| compound | symmetry | case | method | elastic constant C33 [GPa] | elastic constant C44 [GPa] | ν_H | longitudinal wave velocity of the polycrystalline aggregate [km/s] | polycrystalline transverse sound velocity [km/s] | elastic-constant Debye temperature T_D [K] |
|---|---|---|---|---|---|---|---|---|---|
| Ti3ScP2 | I4mm | - | r2SCAN | 292.2 | 94.31 | 0.246 | 7.495 | 4.351 | 575.1 |
| WNiAs2 | P63/mmc | - | HSE06 | 283.4 | 133.7 | 0.280 | 5.276 | 2.915 | 392.4 |
| AuPd4 | I4/mmm | - | PBEsol | 232.5 | 77.35 | 0.384 | 4.389 | 1.908 | 259.9 |
| NiPt2Hf3Si3 | P3m1 | - | PBEsol | 292.1 | 72.97 | 0.308 | 4.921 | 2.593 | 332.8 |
| PbLi2F6 | P321 | - | PBEsol | 50.70 | 15.59 | 0.311 | 3.405 | 1.783 | 258.8 |
| YRu2NiGa4 | R-3m | - | r2SCAN | 157.9 | 61.25 | 0.309 | 4.996 | 2.626 | 348.1 |
| Rb4KNaLi2Te4 | I-42m | - | PBEsol | 25.03 | 6.74 | 0.308 | 2.760 | 1.454 | 146.6 |
| Bi3Al4Sb | I4mm | - | PBEsol | 22.52 | 19.04 | 0.259 | 2.741 | 1.562 | 171.3 |
| Ru4Ir5 | I4/mmm | - | PBEsol | 629.6 | 298.4 | 0.224 | 6.197 | 3.694 | 508.4 |
| La4Sn3 | R-3 | - | r2SCAN | 52.65 | 30.69 | 0.179 | 3.087 | 1.929 | 195.0 |
| Hf3Zr3PtNi | R3 | - | PBEsol | 149.2 | 46.10 | 0.419 | 3.775 | 1.406 | 178.2 |
| Cu2Au3 | R-3m | - | PBEsol | 214.0 | 24.10 | 0.415 | 3.624 | 1.379 | 188.6 |
| Ba4SbTe2Cl | I4/mmm | - | r2SCAN | 55.04 | 11.14 | 0.251 | 3.261 | 1.881 | 178.2 |
| GaY2CdO | P4/mmm | - | PBEsol | 131.2 | 37.26 | 0.268 | 4.793 | 2.699 | 330.5 |
| Zr2SiGeO8 | I-4m2 | - | r2SCAN | 456.7 | 97.80 | 0.305 | 8.369 | 4.430 | 655.1 |
| Ni12NbZrSb2 | I4/mmm | - | r2SCAN | 284.9 | 102.1 | 0.317 | 5.668 | 2.935 | 421.4 |
| ordered Mg0.5Cd0.5O | P4/mmm | - | r2SCAN | 249.2 | 79.77 | 0.290 | 6.534 | 3.551 | 520.6 |
| V4MoGe3 | I4/mcm | - | PBEsol | 345.7 | 96.26 | 0.255 | 6.737 | 3.864 | 533.0 |
| Nb3TiSi2Sn2 | P3m1 | - | PBEsol | 192.4 | 130.3 | 0.294 | 5.585 | 3.017 | 378.5 |
| Mn5VTa4 | P4/mmm | - | PBEsol | 497.3 | 80.53 | 0.309 | 5.606 | 2.949 | 413.4 |
| Be4CsAs3 | P4/mmm | - | r2SCAN | 79.19 | 32.72 | 0.203 | 4.788 | 2.924 | 360.7 |
| Fe2NbZr3 | P4/mmm | keeping the Ti3NbFe2 lattice | r2SCAN | 310.9 | 95.18 | 0.375 | 6.440 | 2.876 | 397.8 |
| Re7V | P4/mmm | keeping the VW7 lattice | r2SCAN | 380.2 | 149.7 | 0.305 | 4.865 | 2.575 | 343.2 |
| InCaBr3 | R3m | - | PBEsol | 23.59 | 12.31 | 0.310 | 2.799 | 1.470 | 148.0 |
| FeZrSi | P4/nmm | - | HSE06 | 243.7 | 73.65 | 0.231 | 6.655 | 3.934 | 523.7 |
| ordered Cd0.25Zn0.75Se | I-42m | - | PBEsol | 81.14 | 34.03 | 0.326 | 4.162 | 2.117 | 245.7 |
| RhCu6Pt | P-6m2 | - | PBEsol | 317.1 | 42.01 | 0.396 | 4.673 | 1.941 | 284.2 |
| Bi2Sr5OSe | P4/mmm | - | PBEsol | 81.90 | 21.58 | 0.234 | 3.711 | 2.186 | 228.9 |
| Mn4W2GeSi | P4/mmm | - | r2SCAN | 499.6 | 110.2 | 0.296 | 6.199 | 3.336 | 480.9 |
| ordered In0.5Sc0.5N | P-3m1 | - | r2SCAN+rVV10 | 253.4 | 106.2 | 0.325 | 6.686 | 3.404 | 470.7 |
| Ag3Rb2FrSb2 | R-3m | - | BEEF-vdW | 27.30 | 10.19 | 0.280 | 2.211 | 1.222 | 120.7 |
| Sn4CuPd | P4/mmm | - | r2SCAN | 119.6 | 13.66 | 0.403 | 3.612 | 1.456 | 174.1 |